the reaction CH2NH2* → CH2* + NH2* on Ni/Si-terminated NiSi(111) by rev-vdW-DF2 (remark: not checked against measurements) => reaction energy with each species adsorbed separately -0.67 eV
clean Ru(0001) surface, reaction HfCl4 → HfCl3* + Cl* at a full inhibitor layer of bis(dimethylamino)dimethylsilane (bound by SiMe2(NMe2)2 → SiC6H17N2* + ½ H2; 1.9 per nm²), 1.57 nm² surface unit cell by rev-vdW-DF2//r2SCAN+rVV10 (remark: not checked against measurements; the inhibitors move aside, over an unknown barrier) => reaction energy from the separated reactants to the adsorbed products -1.10 eV
fluorinated bixbyite In<sub>2</sub>O<sub>3</sub>(111) surface with 3.4 bridging F/nm², etch step *InF2 + HCl(g) → *InF2-Cl + H (on 1 O) (HCl splitting its H-Cl bond), 1.78 nm² supercell by r2SCAN+rVV10 (remark: not checked against measurements) => product energy minus the sum of the isolated reactant energies -1.40 eV
the reaction Ti(CH3)2(Cp)* → Ti(CH3)(Cp)* + CH3* on Al-terminated Al3Ti(110) by RPBE//rev-vdW-DF2 (remark: this method puts whole depositions too far uphill) => reaction energy with each species adsorbed separately -0.20 eV